Crystal; Space group; Functional; Remark; Result
KTlWF6; P-31c; r²SCAN+U; -; "tungsten 5d occupation number per atom 3.3; centre of gravity of the occupied W 5d states with respect to the top of the valence band -4.09 eV; fluorine 2p occupation number per atom 5.6; centre of gravity of the occupied F 2p states with respect to the top of the valence band -5.05 eV"
Rh5IrAl6; Cmmm; r2SCAN; -; theoretical band-gap energy (incl. SOC) 0.00 eV
Ba2Pd5Ga3; Ibam; r2SCAN; -; ρλ figure of merit along the worst transport axis 39.4 ×10⁻¹⁶ Ω m²
Zr3C2P; P63/mmc; r2SCAN; -; "zirconium 4d occupation number per atom 2.8; carbon 2p occupation number per atom 3.3; occupied C 2p band center relative to the Fermi level -2.92 eV; phosphorus 3p occupation number per atom 3.8; occupied P 3p band center relative to the Fermi level -3.05 eV"
LaPtGe3; P2/m; r2SCAN; -; "plasma energy ħω_p 3.62 eV; square root of the mean-square Fermi velocity 6.03 ×10⁵ m/s; electrical resistivity times electron MFP 24.4 ×10⁻¹⁶ Ω m²; minimum plasma frequency 2.15 eV; highest plasma frequency ωp in any direction 4.30 eV; product of resistivity and electron mean free path along the most favourable axis 18.5 ×10⁻¹⁶ Ω m²"
BaSrCuGe3; Fmmm; r2SCAN; -; electronic DOS at the Fermi energy 0.18 per eV per atom
Ta2CoP; Amm2; r2SCAN; -; "Vzz at the Co nucleus -0.79 ×10²¹ V/m²; asymmetry parameter of the electric field gradient at Co 0.15; Co quadrupolar coupling constant CQ (absolute value) 8.04 MHz; highest Co NQR frequency 1.72 MHz; Vzz at the P nucleus -1.49 ×10²¹ V/m²; asymmetry parameter of the electric field gradient at P 0.44"
La2IrPt3Al4; P-4m2; r2SCAN; -; "mean Bader effective charge QB of La 1.62 e; mean Bader effective charge QB of Ir -2.09 e; mean Bader effective charge QB of Pt -2.82 e; mean Bader effective charge QB of Al 1.83 e"
Na3H2Cl; P-3m1; r2SCAN; -; theoretical E_gap 4.6 eV
Y2Mn4Co3C3; C2/c; r2SCAN; -; "mean Bader effective charge QB of Y 1.69 e; mean Bader effective charge QB of Mn 0.72 e; mean Bader effective charge QB of Co -0.59 e; mean Bader effective charge QB of C -1.49 e"
Y2Ru5Ga9; I4/mmm; r2SCAN; metallic, and in good metals electrons carry most of the heat; "K/μ 1.77; compressional wave velocity 5.55 km/s; transverse sound velocity 3.15 km/s; mean sound speed 3.50 km/s; TD 416 K; minimum phonon thermal conductivity 1.0 W/m-K"
NaH3F4; R-3c; r2SCAN; -; splitting of the top two valence bands 0.16 eV
SrPtSb; P-6m2; r²SCAN+rVV10; -; "rigidity modulus 29.0 GPa; Young's modulus 76.5 GPa; Poisson's coefficient ν 0.32; crystal density 8.44 g/cm³; bulk modulus B 59.8 GPa; elastic anisotropy (universal index) 0.71"
PtSn5Se4; I4/mmm; r²SCAN+rVV10; -; "CIELAB lightness L* 83; color coordinate a* 0.00; color parameter b* 3; C* (CIELAB color) 3"
CaPuI6; R-3; HSE06; -; theoretical E_gap 1.2 eV
Ba2YbReO6; Fm-3m; r2SCAN; -; "ε″ (interband, 3 eV) 0.22; ε″ (interband, 5 eV) 3.7"